{"formula": "α-germanium(II) selenide", "sg": "Pnma", "case": "temperature: 900, bands: hse06, doping: 20", "xc": "Boltzmann transport at a constant relaxation time (r2SCAN's bands fitted to HSE06's, with spin-orbit coupling)", "Seebeck coefficient with 10²⁰ holes per cm³ at 900 K from the bands alone [μV/K]": 300, "conductivity mass with 10²⁰ holes per cm³ at 900 K [mₑ]": 0.90, "complexity factor with 10²⁰ holes per cm³ at 900 K": 2.3, "peak power factor with holes at 900 K for 10 fs [μW/(cm K²)]": 49.8, "peak power factor with holes at 900 K for 10 fs along the best axis [μW/(cm K²)]": 73.2, "ratio of the best axis's peak power factor with holes at 900 K to the worst axis's at that doping": 2.1}
{"formula": "PbSb2Te4", "sg": "R-3m", "case": "temperature: 900, bands: hse06, doping: 20", "xc": "Boltzmann transport at a constant relaxation time (r2SCAN's bands fitted to HSE06's, with spin-orbit coupling)", "Seebeck coefficient with 10²⁰ holes per cm³ at 900 K from the bands alone [μV/K]": 218, "conductivity mass with 10²⁰ holes per cm³ at 900 K [mₑ]": 0.26, "complexity factor with 10²⁰ holes per cm³ at 900 K": 6.1, "peak power factor with holes at 900 K for 10 fs [μW/(cm K²)]": 68.9, "peak power factor with holes at 900 K for 10 fs along the best axis [μW/(cm K²)]": 101.4, "ratio of the best axis's peak power factor with holes at 900 K to the worst axis's at that doping": 1.8}
{"formula": "MgSb2Te4", "sg": "R-3m", "case": "temperature: 900, bands: hse06, doping: 20", "xc": "Boltzmann transport at a constant relaxation time (r2SCAN's bands fitted to HSE06's, with spin-orbit coupling)", "Seebeck coefficient with 10²⁰ holes per cm³ at 900 K from the bands alone [μV/K]": 138, "conductivity mass with 10²⁰ holes per cm³ at 900 K [mₑ]": 0.55, "complexity factor with 10²⁰ holes per cm³ at 900 K": 0.6, "peak power factor with holes at 900 K for 10 fs [μW/(cm K²)]": 28.7, "peak power factor with holes at 900 K for 10 fs along the best axis [μW/(cm K²)]": 40.4, "ratio of the best axis's peak power factor with holes at 900 K to the worst axis's at that doping": 1.5}